Simulation summary

## acetone adsorbed on Ru(0001), with a quarter layer of O in hcp hollows (2×2), associative (non-dissociative) adsorption at 0.99 nm⁻²
r2SCAN+rVV10 results
remark: not checked against measurements
electronic adsorption energy ΔE<sub>ads</sub>, exothermic negative: -1.26 eV

## gaseous Ga(OH), name: hydroxogallium
PBE0-D3(BJ)//ωB97X-D3(BJ) results
remark: not checked against measurements
vertical ionization potential: 9.56 eV
IE_ad: 9.49 eV

## cubic BN (F-43m, No. 216), zinc-on-boron substitution, most stable configuration of each charge state
hybrid DFT (HSE06) results
remark: not checked against measurements
V<sub>rel</sub> (q = 0): 9.5 Å^3
strain derivative of the formation energy in charge state 0 under tensile biaxial strain in the (001) plane: -376 meV/%
lowest slope of formation energy vs. tensile strain among defect orientations, uniaxial stress along [110], charge 0: -217 meV/%
strain derivative of the defect formation energy for uniaxial stress along [110] (tensile strain positive), charge state 0, maximum over defect orientations: -162 meV/%

## amorphous InGaZnO<sub>4</sub> with a surface OH concentration of 6.9 per nm², reaction O-W(NtBu)2(NMe2)* + H2O → O-W(NtBu)2(OH)* + HNMe2 (co-reactant's ligand exchange; following O-H* + W(NtBu)2(NMe2)2 → O-W(NtBu)2(NMe2)* + HNMe2; the grafted W is bonded to one O and one OH of the surface), slab model with a 1.16 nm² lateral cell
r2SCAN+rVV10 results
remark: not checked against measurements; one patch of a glass that a learned potential made
energy of adsorption before reaction, with negative values for bound states: -0.99 eV
reaction energy ΔE, separated reactants → separated products: -0.49 eV
reaction energy for the lowest-energy site found, between separated reactants and separated products: -0.58 eV
reaction energy to the adsorbed product state, referenced to the separated reactants, before desorption: -0.54 eV
ΔE<sub>des</sub> of the gaseous product: 0.05 eV

## amorphous In-Ga-Zn-O (In:Ga:Zn = 1:1:2), In atom (neighbours O at 2.03, 2.05 and 2.05 Å; H at 1.81 Å; nearest metal Zn at 3.10 Å; 1.81 Å from the defect) at an O vacancy holding one H (charge +1; as H on metal; the missing O was bonded to 1 In, 1 Ga and 2 Zn; nearest metals In at 2.0 Å, Zn at 2.3 Å, Zn at 2.4 Å, Ga at 2.7 Å and Zn at 3.5 Å)
r2SCAN ΔSCF results
remark: not checked against measurements; a learned potential made the glass; includes a lasting rearrangement of the glass; without the cell's charged background, about 0.2 eV higher per unit of positive charge
ΔBE(In 3d) relative to the In mean in the defect-free film: 0.56 eV

## gaseous GaMe2(AsH3)⁻, singlet, anion of: (arsine)dimethylgallium
B2GP-PLYP-D3(BJ)//ωB97X-D3(BJ) results
E<sub>el</sub>(S = 1) − E<sub>el</sub>(S = 0): 0.65 eV

## amorphous Si3N4 with 4.3 NH2 and 4.3 NH per nm², reaction B2H6 → B2H6* (in which its B-H bond parts), 1.16 nm² cell, gas at 10 Pa
transition-state theory on r2SCAN+rVV10 results
remark: this method missed its lab check on sticking probabilities; its edge-sharing tetrahedra may be unusually reactive; one patch of a glass that a learned potential made; other bonds change too; the product can fall back, so it assumes a further step that takes 1 s; the slab has a lower form
log10(r<sub>net</sub> / s⁻¹) per site at 150 °C, competing reactions neglected: -1.8
log10(r<sub>net</sub> / s⁻¹) per site at 250 °C, competing reactions neglected: -3.8
log10(r<sub>net</sub> / s⁻¹) per site at 350 °C, competing reactions neglected: -5.1
log10(r<sub>net</sub> / s⁻¹) per site at 450 °C, competing reactions neglected: -6.0

## amorphous In-Ga-Zn oxide (In:Ga:Zn = 5:1:6), O atom (bonded to 1 In, 1 Ga and 1 Zn; 1.54 Å from the defect) at interstitial H (charge -1; as a hydroxyl; nearest metals Zn at 2.4 Å, Zn at 2.5 Å, Zn at 2.5 Å, Ga at 2.7 Å and In at 2.8 Å)
HSE06 on r2SCAN geometries results
remark: such values missed their lab check; a learned potential made the glass; it may ionize in a larger cell; metals trap two of the electrons, and in HSE06 such forms are almost never as stable as charge +1; includes a lasting rearrangement of the glass
¹⁷O QCC (C_Q): 3.20 MHz